Calculated properties

crystal & space group & system & method & remark & result \\
\hline
elementary step *CH₃NH → *CH₃N + *H on the Si/Ti-terminated (131) facet of TiSi₂ (C54 structure, a < b < c) & - & - & r2SCAN+rVV10//rev-vdW-DF2 & not checked against measurements & reaction energy (each species adsorbed separately) -0.41 eV \\
amorphous Ga2O3 & - & Ga atom (neighbours O at 1.85, 1.87 and 1.89 Å; nearest metal Ga at 2.86 Å; 1.81 Å from the defect) with the most spin in its sphere at an O vacancy holding one H (charge 0; as H on metal; the missing O was bonded to 3 Ga; nearest metals Ga at 1.7 Å, Ga at 1.8 Å, Ga at 2.1 Å, Ga at 3.4 Å and Ga at 3.4 Å) & r2SCAN & not checked against measurements; a learned potential made the glass; this method's Ga and In couplings were 30 to 70% too small in two measured radicals; the isotropic part lacks core polarization; this form is never the stable one in HSE06 & isotropic ⁶⁹Ga hyperfine coupling 2497 MHz; principal ⁶⁹Ga hyperfine value (smallest in size) 2424 MHz; principal ⁶⁹Ga hyperfine value (middle in size) 2427 MHz; principal ⁶⁹Ga hyperfine value (largest in size) 2640 MHz \\
the reaction Sc(cyclo[C(CH2)CHCHCHCH])(MeCp)2* → Sc(MeCp)2* + cyclo[C(CH2)CHCHCHCH]* on Al/Sc-terminated Al3Sc(111) & - & - & RPBE//rev-vdW-DF2 & a bond is so stretched that an adsorbate may be little more than its pieces; the path may rise further; the path may not begin at the reactant's pose; only an estimate, as no saddle converged; the top lies below the separated reactants or products & activation barrier from the adsorbed reactant -0.20 eV \\
aqueous cleavage of the Si-Si bond of SiH2(OH)-SiH2BH3⁻ (a cluster model of boron-doped silicon) by HF & - & 3 added explicit waters, c(etchant) = 1 mol/L, along the associative path & r2SCAN-D4/SMD//B3LYP-D4 & this method missed its lab check; in ωB97M-V/SMD it lies below a neighboring minimum, so is no barrier from that side & Gibbs energy of the first transition state relative to the separated reactants (Si-F forms and 2 H transfers, 25 °C) 60.6 kJ/mol \\
(101) surface of α-cristobalite SiO₂ with 4.9 Q³ silanols/nm² & - & band of the Hf-O stretch of OH bonded to Hf (mixed with the motion of the slab's own bonds; the highest in wavenumber of 3 such; one mode per cell) at the reacting site before the step Hf-O-H* + HfCl4 → Hf-O-HfCl3* + HCl (earlier: HfCl4 binds at O-H and loses Cl as HCl, then H2O replaces the grafted group's Cl with OH, releasing HCl (three times)), 1.6 nm² supercell & rev-vdW-DF2 & - & mean length of the stretching bonds 1.925 Å \\
rocksalt TaC & Fm-3m & (001) single crystal, transport along [110], fully diffuse surface scattering (p = 0) & r2SCAN + a Boltzmann size-effect model & not checked against measurements; its bulk resistivity comes from a calculation that missed its lab check; the phonons aren't converged & thin-film resistivity at 295 K (5 nm thick) 25.3 μΩ cm; thin-film resistivity at 295 K (10 nm thick) 23.1 μΩ cm; thin-film resistivity at 295 K (20 nm thick) 22.0 μΩ cm \\
O₂* on O-precovered Ru(0001), 5.9 O nm⁻² & - & 1.02 nm² surface supercell & rev-vdW-DF2 & - & net Bader charge on the adsorbate -0.80 e; work function change on adsorption 0.30 eV; highest harmonic wavenumber of the adsorbate 616 cm-1 \\
free-standing (101) slab of polar orthorhombic (Pca21) ZrO₂ with 4 cation layers & - & spontaneous polarization along c, positive termination takes up 1 OH⁻ and negative termination 1 H⁺, both per 37 Å² & r2SCAN+rVV10 & not checked against measurements & spacing between cation layers 1 and 2 (counted from the polarization's positive face) 1.616 Å; spacing between cation layers 2 and 3 (counted from the polarization's positive face) 1.954 Å; spacing between cation layers 3 and 4 (counted from the polarization's positive face) 1.606 Å \\
gaseous Ru(allyl)2(CO) & - & name: bis(allyl)(carbonyl)ruthenium & binary-encounter-Bethe (BEB) theory on Hartree-Fock orbitals with an ωB97M-V threshold & not checked against measurements; Hartree-Fock's electronic state may differ from DFT's & electron-impact ionization rate coefficient (Maxwellian electrons, kT = 2 eV) 8.2e-16 m³/s; electron-impact ionization rate coefficient (Maxwellian electrons, kT = 3 eV) 5.3e-15 m³/s; electron-impact ionization rate coefficient (Maxwellian electrons, kT = 5 eV) 3e-14 m³/s; electron-impact ionization rate coefficient (Maxwellian electrons, kT = 10 eV) 1.5e-13 m³/s \\
shorted MIM capacitor with a monoclinic (P21/c) HfO₂(001) dielectric and W(110) electrodes & - & 8 cation planes thick, clamped to the polar phase's lattice, twofold axis a along the polar phase's long axis, bcc W strained to fit the film, abrupt single-domain model & LDA on r2SCAN+rVV10 geometries & the same calculation in HSE06 missed its lab check & electron barrier (mean of both interfaces) 0.99 eV; hole barrier (mean of both interfaces) 2.95 eV \\
the reaction CH2NH2* → CH2NH* + H* on Si-terminated PtSi(011) (axes b < a < c) & - & - & rev-vdW-DF2 & - & N-H distance in the transition state (breaking bond) 1.51 Å; magnitude of the transition state's imaginary frequency (rigid slab) 827 cm-1; net Bader charge on the adsorbate in the transition state -0.93 e; zero-point correction to the forward barrier -0.21 eV \\
V_O–H complex near the a-SiO₂/a-InGaZnO₄ interface, model 2 & - & at a depth of 1.7 Å in amorphous SiO₂ from interface 1 & HSE06 & one site in one model; includes a wider rearrangement of the stack; the passivant doesn't stay bonded at the defect; an unsure charge correction; not checked against measurements & passivation reaction energy (negative if exothermic) exchanging atoms with H2 molecules (Fermi level at mid-gap of amorphous InGaZnO4) -2.44 eV \\
aqueous-phase reaction between H₂O₂ and SiH(OH)₂(GeH₃) forming H₂O and Si(OH)₃(GeH₃) & - & undissociated solutes at 1 mol L⁻¹ in pure water, no explicit solvent molecules & ωB97M-V/SMD//B3LYP-D4 & checked against only a few measurements & Gibbs energy of reaction at 25 °C -447.9 kJ/mol; electronic energy of reaction -464.3 kJ/mol \\
an isolated pair of neutral I and Ta atoms & - & lowest electronic state found, relative to the separate atoms & scalar-relativistic PBE0 & not checked against measurements & interaction energy (0.9 Å apart) 471.2 eV; interaction energy (1 Å apart) 302.8 eV \\
I substitutional at the S site of freestanding single-layer 1T-HfS₂ & - & - & r2SCAN+rVV10 & - & most stable charge with Fermi level in mid gap 1 e \\
wurtzite ZnO & P63mc & Mg on Zn's site next to a vacancy of Zn, charge -1, spin 1/2, about Cs symmetry, nucleus: Zn with 4 O at 1.96 to 1.99 Å, 3.56 Å from the atom with the most spin, mean of 2 alike & r2SCAN on HSE06 geometries & the isotropic part lacks core polarization & isotropic ⁶⁷Zn hyperfine coupling a -1.96 MHz; axial ⁶⁷Zn hyperfine coupling b (A∥ = a + 2b) 0.00 MHz \\